DFT results

conversion of adsorbed TiI4 and adsorbed SiI3 into adsorbed TiI3 and adsorbed SiI4 on Si-terminated C54-TiSi2(111) / rev-vdW-DF2 (remark: close to its periodic image, so may depend on the cell's size) / Ti-I distance in the transition state (breaking bond) 3.73 Å / I-Si distance in the transition state (forming bond) 3.07 Å / magnitude of the transition state's imaginary frequency (rigid slab) 26 cm-1 / net Bader charge on the adsorbate in the transition state -0.58 e / zero-point correction to the forward barrier 0.00 eV
dissociation of adsorbed TiNI3 into adsorbed TiNI2 and I on the N/Ti-terminated TiN(100) surface / rev-vdW-DF2 / Ti-I distance in the transition state (breaking bond) 4.34 Å / magnitude of the transition state's imaginary frequency (rigid slab) 5 cm-1 / net Bader charge on the adsorbate in the transition state -1.16 e / zero-point correction to the forward barrier 0.00 eV